formula; symmetry; method; remark; top zone-centre optical mode [cm-1]
F11Nb2Sn; No. 72; r2SCAN meta-GGA; "has imaginary modes; without LO-TO splitting"; 621
K2NiF4-type Ba2O4Pb; -; r2SCAN meta-GGA; "has imaginary modes; without LO-TO splitting"; 557
C4F12N2O8S4Zn; No. 14; r2SCAN+rVV10; without LO-TO splitting; 1374
F6InSnV; No. 1; r2SCAN+U+rVV10; without LO-TO splitting; 537
AuBaBiCa; No. 216; r2SCAN+rVV10; without LO-TO splitting; 130
anti-Ruddlesden–Popper Ba4As2O; I4/mmm; r2SCAN+rVV10; "has imaginary modes; without LO-TO splitting"; 258
Mg2O4Zr; No. 12; r2SCAN meta-GGA; without LO-TO splitting; 722
Ba2SnF8; C2/m; r2SCAN meta-GGA; without LO-TO splitting; 595
O12SrV7; No. 12; r2SCAN+U; "has imaginary modes; without LO-TO splitting"; 613
CuNi2IrO6; R3; r2SCAN+U; without LO-TO splitting; 636
BaMo3Se3; P63/m; r2SCAN meta-GGA; without LO-TO splitting; 277
B2Er2Na2O10Te; No. 14; r2SCAN meta-GGA; without LO-TO splitting; 1380